First-principles data

formula  symmetry  system  functional  result
rhombohedral TaSSe  R3m, no. 160  -  r2SCAN+D3(BJ)  formation energy per atom -1.10 eV atom⁻¹
rhombohedral InGaSSe  R3m, no. 160  +0.8% biaxial strain parallel to (0001)  PBE+D3(BJ)  cell volume per atom 25.5 Å3/atom
orthorhombic W2MoVS8  Pmm2, no. 25  uniaxially strained by +2% along [001]  vdW-DF-C09  density of electronic states g(E) within roughly 0.4 eV on either side of the Fermi level 0.236 states/eV per atom
Mn2Cu2GeSb  Pmm2  +1% biaxial strain in the (100) plane  PBEsol  net spin moment 0.91 μB/atom